First-principles data

PBEsol predicts that F randomly substituted for Ni in dinickel silicide (Ni2Si) (Pnma, #62) (defect-to-lattice-site ratio 6.2:100, corresponding to 9% of the nickel positions) (remark: many defects may have changed form on relaxing) has a density of 7.01 g/cm3 and a volumetric strain with respect to the ideal crystal with an equal number of sites (error bar of at least 0.5 percentage points) of 2.5 %. r2SCAN+rVV10 gives terbium-doped HfO2 in the polar Pca2_1 phase, Tb on 6.25% of cation sites with compensating V_O on 1.56% of O sites (fully relaxed, single Hf30Tb2O63 SQS) a density of 10.339 g/cm3 and an effective IR-active phonon frequency of 303 cm-1. rev-vdW-DF2 predicts that solid Cr(C13H15)2 (C13H15 has SMILES CC(C)(C)[c-]1ccc2ccccc21) (P21/c phase, molecular solid, 2 formula units in each primitive cell) has a density of 1.277 g/cm3, a unique-axis cell parameter of 11.014 Å and a lowest zone-centre optical phonon wavenumber of 31 cm-1. r2SCAN+rVV10 predicts that polar orthorhombic (Pca21) Hf0.5Zr0.5O2 with C on 1.56% of the anion sites and compensating vacancies on 1.56% of the O sites (stress-free, one quasi-random Hf16Zr16CO62 cell) has a density of 8.208 g/cm3 and an effective IR-active phonon frequency of 298 cm-1. PBEsol predicts that Ga randomly substituted for W in tungsten (W) (Im-3m, #229) (concentration of 3.0 per 100 host sites) has a density of 19.3 g/cm3 and a volumetric strain with respect to the ideal crystal with an equal number of sites (error bar of at least 0.5 percentage points) of -0.2 %. PBEsol gives As randomly substituted for Al in aluminum (Al) (Fm-3m, #225) (concentration of 12.0 per 100 host sites) a density of 3.28 g/cm3 and a volumetric strain with respect to the ideal crystal with an equal number of sites (error bar of at least 0.5 percentage points) of 2.4 %. r2SCAN+rVV10 gives hydrogenated amorphous silicon carbonitride (SiCN:H) with 21% H (remark: the glass is a bond-switching model) a density of 2.51 g/cm3. PBEsol predicts that amorphous Rh65Ti35 (melt-quenched) (remark: one sample is partly crystalline; a learned potential made the glass) has a density of 9.61 g/cm3.